When a defect pair of a hafnium atom occupying an aluminum lattice site and a zirconium atom occupying an aluminum lattice site (Hf_Al–Zr_Al) in wurtzite AlN in P63mc, #186 (charge +1, spin 1/2, about C1 symmetry, nucleus: Al with 4 N at 1.86 to 1.90 Å, 5.4 Å from the atom with the most spin) is calculated with PBEsol on HSE06 geometries, the aluminum-27 nuclear quadrupole coupling eQV_zz/h is -3.54 MHz and the Voronoi atomic spin population ρ is 0.005 electrons. When a defect pair of a calcium atom occupying an aluminum lattice site and an oxygen vacancy (Ca_Al–V_O) in alpha-Al2O3 (charge 0, spin 1/2, about C1 symmetry, nucleus: Al with 5 O at 1.76 to 1.98 Å, 3.79 Å from the atom with the most spin) is calculated with PBEsol on HSE06 geometries, the aluminum-27 nuclear quadrupole coupling eQV_zz/h is 5.80 MHz and the Voronoi atomic spin population ρ is 0.083 electrons.